First-principles data

Ni12 Sc1 Sn3 in P4/mmm, #123
functional: r2SCAN meta-GGA
minimum Ni–Ni interatomic distance: 2.59 Å
Ni–Sn nearest-neighbor distance: 2.60 Å
Sc–Ni nearest-neighbor distance: 2.60 Å

Cl4 K1 Li1 Mg1 in P2_1/m, #11
functional: r2SCAN+rVV10
Mg–Cl nearest-neighbor distance: 2.33 Å
Li–Cl nearest-neighbor distance: 2.34 Å
K–Cl nearest-neighbor distance: 3.07 Å

Au7 Ba2 Zn1 in P-4m2, #115
functional: r2SCAN meta-GGA
minimum Au–Au interatomic distance: 2.67 Å
Au–Zn nearest-neighbor distance: 2.70 Å
Ba–Au nearest-neighbor distance: 3.50 Å

Fe3 Ni1 Rh12 in P4/mmm, #123
functional: r2SCAN meta-GGA
Ni–Rh nearest-neighbor distance: 2.65 Å
minimum Rh–Rh interatomic distance: 2.65 Å
Fe–Rh nearest-neighbor distance: 2.66 Å

Mg1 Sc1 in P4/nmm, #129
functional: r2SCAN meta-GGA
minimum Mg–Mg interatomic distance: 3.13 Å
minimum Sc–Sc interatomic distance: 3.22 Å

Mg1 Ru2 Sn1 in P4/mmm, #123
functional: r2SCAN meta-GGA
Mg–Ru nearest-neighbor distance: 2.73 Å
Ru–Sn nearest-neighbor distance: 2.73 Å

Hf2 N1 Ta1 Zr1 in P4/mmm, #123
functional: r2SCAN meta-GGA
Hf–N nearest-neighbor distance: 2.21 Å
Zr–N nearest-neighbor distance: 2.27 Å
Zr–Ta nearest-neighbor distance: 3.13 Å

Ca2 Cs2 O9 Si3 in Pc, #7
functional: r2SCAN meta-GGA
Si–O nearest-neighbor distance: 1.60 Å
Ca–O nearest-neighbor distance: 2.19 Å
Cs–O nearest-neighbor distance: 2.93 Å

Mg2CoIn8 in P4/mmm
functional: r2SCAN meta-GGA
Co–In nearest-neighbor distance: 2.69 Å
minimum In–In interatomic distance: 2.99 Å
Mg–In nearest-neighbor distance: 3.16 Å

CaMg3GeN4 in Cm
functional: r2SCAN meta-GGA
Ge–N nearest-neighbor distance: 1.84 Å
Mg–N nearest-neighbor distance: 2.02 Å
Ca–N nearest-neighbor distance: 2.47 Å

Al1 Sc1 Ti1 Zr1 in P4/nmm, #129
functional: r2SCAN meta-GGA
Ti–Al nearest-neighbor distance: 2.94 Å
minimum Sc–Sc interatomic distance: 2.97 Å
Zr–Al nearest-neighbor distance: 2.97 Å

C1 Sc2 Ti1 Zn1 in P4/mmm, #123
functional: r2SCAN meta-GGA
Ti–C nearest-neighbor distance: 2.09 Å
Sc–C nearest-neighbor distance: 2.24 Å
Sc–Zn nearest-neighbor distance: 3.06 Å